Computed values

1. As2 Mg1 Si1 (Pna2₁, no. 33): DFT-r2SCAN theoretical density 3.57 g cm⁻³, decomposition energy ΔE_d (compound minus competing phases) -18 meV per atom, cohesive energy per atom 3.45 eV atom⁻¹
2. Ba2 O3 Pd1 (Immm, no. 71): r2SCAN+rVV10 theoretical density 6.88 g cm⁻³, decomposition energy ΔE_d (compound minus competing phases) -67 meV per atom, cohesive energy per atom 5.16 eV atom⁻¹
3. Hf2 Lu1 Re6 (R-3m, no. 166): DFT-r2SCAN theoretical density 17.51 g cm⁻³, decomposition energy ΔE_d (compound minus competing phases) 20 meV per atom, cohesive energy per atom 7.31 eV atom⁻¹, Fermi-level density of states 0.85 per eV per atom
4. Co1 Cu4 Ni2 (I4/mmm, no. 139): DFT-r2SCAN theoretical density 9.24 g cm⁻³, decomposition energy ΔE_d (compound minus competing phases) 21 meV per atom, cohesive energy per atom 4.22 eV atom⁻¹, Fermi-level density of states 0.51 per eV per atom
5. ScVC2 (P63/mmc): DFT-r2SCAN theoretical density 4.70 g cm⁻³, decomposition energy ΔE_d (compound minus competing phases) -26 meV per atom, cohesive energy per atom 6.62 eV atom⁻¹, Fermi-level density of states 0.32 per eV per atom
6. S3 Ti1 (P2₁/m, no. 11): r2SCAN+rVV10 theoretical density 3.22 g cm⁻³, decomposition energy ΔE_d (compound minus competing phases) -25 meV per atom, cohesive energy per atom 4.70 eV atom⁻¹; vs lab value: density 3.25 g/cm³ (x-ray)
7. Ga1 Ge1 Li1 N4 Si1 (Pc, no. 7): DFT-r2SCAN theoretical density 4.63 g cm⁻³, cohesive energy per atom 4.82 eV atom⁻¹
8. Cs1 Ga1 Te2 (C2/c, no. 15): DFT-r2SCAN theoretical density 4.52 g cm⁻³, cohesive energy per atom 2.90 eV atom⁻¹
9. Sc(SH)S (R3m): DFT-r2SCAN theoretical density 2.31 g cm⁻³, decomposition energy ΔE_d (compound minus competing phases) 58 meV per atom, cohesive energy per atom 4.44 eV atom⁻¹
10. As1 Cu1 Si1 Zr1 (P4/nmm, no. 129): DFT-r2SCAN theoretical density 6.63 g cm⁻³, decomposition energy ΔE_d (compound minus competing phases) 13 meV per atom, cohesive energy per atom 4.95 eV atom⁻¹, Fermi-level density of states 0.15 per eV per atom
11. Au17 C18 P1 Zr36 (P-6m2, no. 187): DFT-PBEsol theoretical density 9.64 g cm⁻³, decomposition energy ΔE_d (compound minus competing phases) 93 meV per atom, Fermi-level density of states 0.79 per eV per atom
12. P2 Sn1 Zn1 (R-3m, no. 166): r2SCAN+rVV10 theoretical density 4.48 g cm⁻³, decomposition energy ΔE_d (compound minus competing phases) 133 meV per atom, cohesive energy per atom 3.19 eV atom⁻¹, Fermi-level density of states 0.31 per eV per atom; vs lab value: P2 Sn1 Zn1 (chalcopyrite, I-42d): density 4.527 g/cm³ (X-ray)
13. Ga2 Ta1 Zn1 (Cmmm, no. 65): DFT-PBEsol theoretical density 10.38 g cm⁻³, decomposition energy ΔE_d (compound minus competing phases) 65 meV per atom, Fermi-level density of states 0.30 per eV per atom
14. monoclinic Y2O3 (C2/m): DFT-r2SCAN theoretical density 5.45 g cm⁻³, decomposition energy ΔE_d (compound minus competing phases) 34 meV per atom, cohesive energy per atom 7.19 eV atom⁻¹; vs lab value: density 5.43 g/cm³ (monoclinic); Y2O3 (Ia-3): cohesive energy 7.257 eV per atom (heats of formation)
15. NaGaGeSe4 (I-4): r2SCAN+rVV10 theoretical density 4.21 g cm⁻³, decomposition energy ΔE_d (compound minus competing phases) 24 meV per atom, cohesive energy per atom 3.42 eV atom⁻¹
16. Sc3O4F (Cc): DFT-r2SCAN theoretical density 3.66 g cm⁻³, decomposition energy ΔE_d (compound minus competing phases) 83 meV per atom, cohesive energy per atom 6.90 eV atom⁻¹
17. Ba2VF6 (P21/c): r2SCAN+U theoretical density 4.74 g cm⁻³, decomposition energy ΔE_d (compound minus competing phases) 37 meV per atom
18. Os3 Si1 Ti2 (I4/mmm, no. 139): DFT-r2SCAN theoretical density 13.83 g cm⁻³, decomposition energy ΔE_d (compound minus competing phases) 6 meV per atom, cohesive energy per atom 7.13 eV atom⁻¹, Fermi-level density of states 0.04 per eV per atom
19. InSn2Se2Br (P21/m): r2SCAN+rVV10 theoretical density 5.81 g cm⁻³, decomposition energy ΔE_d (compound minus competing phases) 42 meV per atom, cohesive energy per atom 3.29 eV atom⁻¹
20. Ag3 Ca1 Nb11 O30 (R3, no. 146): DFT-r2SCAN theoretical density 5.56 g cm⁻³, decomposition energy ΔE_d (compound minus competing phases) 25 meV per atom, cohesive energy per atom 6.35 eV atom⁻¹
21. Ca3La2Th4Sb9 (Immm): DFT-r2SCAN theoretical density 6.70 g cm⁻³, cohesive energy per atom 4.66 eV atom⁻¹, Fermi-level density of states 0.20 per eV per atom
22. As2 Be2 Sr1 (Pnma, no. 62): DFT-r2SCAN theoretical density 4.64 g cm⁻³, decomposition energy ΔE_d (compound minus competing phases) 6 meV per atom, cohesive energy per atom 3.76 eV atom⁻¹
23. Ba1 Ga1 Lu1 O2 Se2 (Pnma, no. 62): r2SCAN+rVV10 theoretical density 6.11 g cm⁻³, decomposition energy ΔE_d (compound minus competing phases) 232 meV per atom, cohesive energy per atom 5.28 eV atom⁻¹
24. Ag16 B8 Bi1 Ga7 O32 (I-4, no. 82): r2SCANh theoretical density 6.86 g cm⁻³